## Sc2PN [P4/mmm], P = 1.5 GPa
PET-OMat-S (machine-learned potential) results
wavenumber of the lowest-lying optical phonon at the Brillouin zone centre (negative if imaginary): -224.1 cm⁻¹

## K2YO6I [Fm-3m], (001) biaxial strain, ε = +2%
TASK results
calculated E_gap: 3.4 eV

## BaRhSbO6 [P312]
r2SCAN results
remark: without LO-TO splitting
highest optical phonon frequency at Γ: 654 cm⁻¹

## PtSn3S8 [R-3m]
r2SCAN results
wavenumber of the lowest-lying optical phonon at the Brillouin zone centre (negative if imaginary): 71.91 cm⁻¹
average κL at 300 K: 9.182 W/m-K
lattice thermal conductivity perpendicular to the c axis at 300 K: 8.229 W/m-K
lattice thermal conductivity κL along c at 300 K: 11.09 W/m-K
κl,avg (300 K, no isotope scattering): 9.350 W/m-K

## PdAuO2 [R-3m]
PBEsol+DMFT results
long-time d-shell moment in the paramagnet (maximum over sites): 0.058 μB
largest equal-time local magnetic moment of any d shell: 0.691 μB

## NbRu3Si2 [P4/mmm]
r2SCAN results
mean atomic volume: 13 Å³/atom

## HfNbC2 [R-3m], (11-20) biaxial strain, ε = +2%
PBEsol results
Fermi velocity averaged over the Fermi surface: 6.198 10⁵ m/s
Drude plasma energy ħω_p averaged over directions: 5.706 eV
direction-averaged resistivity scaling figure of merit (ρ0λ): 10.27 10⁻¹⁶ Ω m²
energy difference ΔE with respect to the unstrained lattice: 17.04 meV atom⁻¹
mean in-plane stress (negative in compression): 11.51 GPa

## Ga2AsSb [P3m1], +2.4% uniaxial strain along [11-20]
PBEsol results
remark: without LO-TO splitting
highest optical phonon frequency at Γ: 250 cm⁻¹